First-principles data

r2SCAN meta-GGA gives a Ga atom (bonded to 4 O; 3.91 Å from the defect) at interstitial H (charge -1; as H on metal; nearest metals Zn at 1.6 Å, Ga at 2.1 Å, Ga at 2.4 Å, Zn at 3.0 Å and Zn at 3.1 Å) in amorphous Ga-Zn oxide (Ga:Zn = 1:1) (remark: not checked against measurements; a learned potential made the glass; usually not the lowest form at this charge; without the cell's charged background, about 0.2 eV higher per unit of positive charge; with the core hole its sign may differ) an initial-state Ga 1s core-level shift (CLS) from the mean Ga binding energy in the defect-free film of -0.16 eV and a change in the atom's initial-state Ga 1s binding energy on introducing the defect of -0.01 eV. r2SCAN meta-GGA gives a Ga atom (bonded to 4 O; 2.87 Å from the defect) at interstitial H (charge -1; as H on metal; nearest metals Ga at 1.6 Å, Zn at 2.2 Å, Zn at 2.8 Å, Ga at 2.9 Å and Ga at 3.0 Å) in amorphous GaZnO_x (Ga/Zn = 5/1) (remark: not checked against measurements; a learned potential made the glass; usually not the lowest form at this charge; without the cell's charged background, about 0.2 eV higher per unit of positive charge; with the core hole its sign may differ) an initial-state Ga 1s core-level shift (CLS) from the mean Ga binding energy in the defect-free film of 0.40 eV and a change in the atom's initial-state Ga 1s binding energy on introducing the defect of 0.00 eV. r2SCAN meta-GGA gives a Ga atom (bonded to 5 O; 2.95 Å from the defect) at an O vacancy with one H 3.4 Å away (charge +1; as H on metal; the missing O was bonded to 1 In and 3 Ga; the metals nearest to the vacant site are Ga at 1.8 Å, Ga at 2.0 Å, Ga at 2.2 Å, In at 2.7 Å and Ga at 3.3 Å) in amorphous InGaO_x (In/Ga = 1/2) (remark: not checked against measurements; a learned potential made the glass; without the cell's charged background, about 0.2 eV higher per unit of positive charge; with the core hole its sign may differ) an initial-state Ga 1s core-level shift (CLS) from the mean Ga binding energy in the defect-free film of 0.14 eV and a change in the atom's initial-state Ga 1s binding energy on introducing the defect of 0.04 eV. r2SCAN meta-GGA gives a Ga atom (bonded to 4 O; 3.43 Å from the defect) at an O vacancy holding two H (charge +2; as one H on metal and a hydroxyl; the missing O was bonded to 1 In, 2 Ga and 1 Zn; nearest metals Ga at 1.8 Å, Ga at 2.3 Å, In at 2.4 Å, Zn at 2.8 Å and Ga at 3.4 Å) in a-InGaZnO (In:Ga:Zn = 2:3:1) (remark: not checked against measurements; a learned potential made the glass; without the cell's charged background, about 0.2 eV higher per unit of positive charge; with the core hole its sign may differ) an initial-state Ga 1s core-level shift (CLS) from the mean Ga binding energy in the defect-free film of 0.76 eV and a change in the atom's initial-state Ga 1s binding energy on introducing the defect of 0.21 eV. r2SCAN meta-GGA gives a Ga atom (with a share of the trapped electrons; neighbours O at 1.85, 1.94 and 1.99 Å; nearest metal Ga at 2.38 Å; 2.45 Å from the defect) at interstitial H (charge -1; as a hydroxyl; nearest metals Ga at 2.4 Å, Zn at 2.5 Å, Ga at 2.7 Å, Zn at 2.8 Å and Ga at 2.9 Å) in amorphous GaZnO_x (Ga/Zn = 2/1) (remark: not checked against measurements; a learned potential made the glass; metals trap two of the electrons; includes a lasting rearrangement of the glass; without the cell's charged background, about 0.2 eV higher per unit of positive charge; with the core hole its sign may differ) an initial-state Ga 1s core-level shift (CLS) from the mean Ga binding energy in the defect-free film of 0.08 eV and a change in the atom's initial-state Ga 1s binding energy on introducing the defect of 0.16 eV. r2SCAN meta-GGA gives a Ga atom (bonded to 5 O; 2.38 Å from the defect) at interstitial H (charge -1; as a hydroxyl; nearest metals Ga at 2.3 Å, Ga at 2.3 Å, Ga at 2.4 Å, Ga at 2.5 Å and Ga at 2.9 Å) in am-Ga2O3 (remark: not checked against measurements; a learned potential made the glass; metals trap two of the electrons; includes a lasting rearrangement of the glass; without the cell's charged background, about 0.2 eV higher per unit of positive charge; with the core hole its sign may differ) an initial-state Ga 1s core-level shift (CLS) from the mean Ga binding energy in the defect-free film of 0.09 eV and a change in the atom's initial-state Ga 1s binding energy on introducing the defect of 0.04 eV. r2SCAN meta-GGA gives a Ga atom (bonded to 4 O; 2.70 Å from the defect) at an O vacancy holding one H (charge -1; as H on metal; the missing O was bonded to 2 Ga and 1 Zn; nearest metals Ga at 1.3 Å, Ga at 1.7 Å, Zn at 2.1 Å, Ga at 3.0 Å and Ga at 3.5 Å) in a-InGaZnO (In:Ga:Zn = 1:4:1) (remark: not checked against measurements; a learned potential made the glass; metals trap two of the electrons, and in HSE06 such forms are almost never as stable as charge +1; without the cell's charged background, about 0.2 eV higher per unit of positive charge; with the core hole its sign may differ) an initial-state Ga 1s core-level shift (CLS) from the mean Ga binding energy in the defect-free film of 0.34 eV and a change in the atom's initial-state Ga 1s binding energy on introducing the defect of 0.15 eV. r2SCAN meta-GGA gives a Ga atom (bonded to 5 O; to 4 O without the defect; 2.77 Å from the defect) at an O vacancy holding one H (charge +1; as H on metal; the missing O was bonded to 2 Ga and 1 Zn; nearest metals Ga at 1.7 Å, Zn at 2.1 Å, Ga at 2.8 Å, Zn at 2.9 Å and In at 3.4 Å) in amorphous In-Ga-Zn oxide (In:Ga:Zn = 2:1:2) (remark: not checked against measurements; a learned potential made the glass; includes a lasting rearrangement of the glass; without the cell's charged background, about 0.2 eV higher per unit of positive charge; with the core hole its sign may differ) an initial-state Ga 1s core-level shift (CLS) from the mean Ga binding energy in the defect-free film of 0.59 eV and a change in the atom's initial-state Ga 1s binding energy on introducing the defect of 0.49 eV. r2SCAN meta-GGA predicts that a Ga atom (with a share of the trapped electrons; neighbours O at 1.93, 1.97 and 2.00 Å; nearest metal Ga at 3.08 Å; 2.16 Å from the defect) at interstitial H (charge -1; as a hydroxyl; nearest metals Ga at 2.2 Å, Ga at 2.3 Å, In at 2.7 Å, Ga at 3.3 Å and Ga at 3.6 Å) in amorphous InGaO_x (In/Ga = 1/5) (remark: not checked against measurements; a learned potential made the glass; the structure isn't a minimum in HSE06; it may ionize in a larger cell; metals trap two of the electrons, and in HSE06 such forms are almost never as stable as charge +1; without the cell's charged background, about 0.2 eV higher per unit of positive charge; with the core hole its sign may differ) has an initial-state Ga 1s core-level shift (CLS) from the mean Ga binding energy in the defect-free film of -0.73 eV and a change in the atom's initial-state Ga 1s binding energy on introducing the defect of -0.28 eV. r2SCAN meta-GGA gives a Ga atom (bonded to 5 O; 3.72 Å from the defect) at an O vacancy holding one H (charge -1; as H on metal; the missing O was bonded to 1 In and 2 Zn; nearest metals Zn at 1.7 Å, Zn at 1.9 Å, In at 2.3 Å, Ga at 3.3 Å and Ga at 3.7 Å) in a-InGaZnO (In:Ga:Zn = 1:2:1) (remark: not checked against measurements; a learned potential made the glass; metals trap two of the electrons, and in HSE06 such forms are almost never as stable as charge +1; without the cell's charged background, about 0.2 eV higher per unit of positive charge; with the core hole its sign may differ) an initial-state Ga 1s core-level shift (CLS) from the mean Ga binding energy in the defect-free film of 0.11 eV and a change in the atom's initial-state Ga 1s binding energy on introducing the defect of 0.19 eV.